First-principles data

With mBEEF, we obtain for N substituting for S (next to 3 Ta) in TaSn2S2Se4 (space group P3m1) (1 in 8) (remark: doubtful: it includes the strain energy of another functional's geometry) a substitution energy of 0.29 eV. Calculations on ScGaN2 (space group C2/m) with r2SCAN yield a volume of 10.5 Å³ per atom. Calculations on antimony replacing selenium (SbSe) (next to 1 Ag, 2 Al and 1 Sn) in AgAlSnSe₄ (space group Imma) (1 in 16) with BEEF-vdW yield a substitution energy of 1.69 eV. With r2SCAN, we obtain for TiCoGeSi (space group Pmn21) a computed band gap of 0.00 eV. Calculations on Ta₂GaC MAX phase with PBEsol yield a lattice constant a of 3.096 Å and a lattice constant c of 13.50 Å. In experiments on it, a = 3.1, c = 13.57 Å (MAX phase). With PBEsol, we obtain for zirconium replacing titanium (ZrTi) (14-fold site) in Ti₃MnRh₂ (space group P4/mmm) (1 in 12) a substitution energy of 0.53 eV. With HSE06, we obtain for the (001) surface of La8Al2Ge (space group C2/m) (13.4 Å film) (remark: doubtful: it includes the strain energy of another functional's geometry) a surface energy of 0.87 J/m². With HSE03, we obtain for Ti2TaRu4Al (space group R3m) a density of states within about 0.4 eV of the Fermi level of 0.069 states/eV per atom.